First-principles data

monoclinic (P21/c) HfO2 with Ca on 3.12% of the cation sites and compensating vacancies on 1.56% of the O sites, clamped to the polar phase's (111) plane at +2% biaxial strain, in its own lowest orientation, one quasi-random Hf31CaO63 cell by r²SCAN+rVV10 -> effective coordination number of Ca 5.9, mean bond length of Ca 2.273 Å, effective coordination number of Hf 6.6, mean bond length of Hf 2.121 Å, effective coordination number of O 3.4, mean bond length of O 2.121 Å
Hf0.5Zr0.5O2:Ca (Pca2₁, 3.12% cation-site substitution, 1.56% of O sites vacant for charge balance), (001) film at -1% biaxial strain, one quasi-random Zr16Hf15CaO63 cell by r²SCAN+rVV10 -> effective coordination number of Ca 5.9, mean bond length of Ca 2.287 Å, effective coordination number of Hf 6.7, mean bond length of Hf 2.121 Å, effective coordination number of Zr 6.7, mean bond length of Zr 2.135 Å
ZrO2:Ca (Pca2₁, 3.12% cation-site substitution, 1.56% of O sites vacant for charge balance), (111) film at +3% biaxial strain, one quasi-random Zr31CaO63 cell by r²SCAN+rVV10 -> effective coordination number of Ca 5.9, mean bond length of Ca 2.325 Å, effective coordination number of Zr 6.4, mean bond length of Zr 2.149 Å, effective coordination number of O 3.3, mean bond length of O 2.153 Å
monoclinic P21/c Hf0.5Zr0.5O2 with 6.25% cation-site Ca doping and 3.12% of O sites vacant for charge compensation, clamped to the polar phase's (001) plane at +2% biaxial strain, in its own lowest orientation, one quasi-random Hf15Zr15Ca2O62 cell by r²SCAN+rVV10 -> effective coordination number of Ca 5.8, mean bond length of Ca 2.272 Å, effective coordination number of Hf 6.5, mean bond length of Hf 2.120 Å, effective coordination number of Zr 6.5, mean bond length of Zr 2.132 Å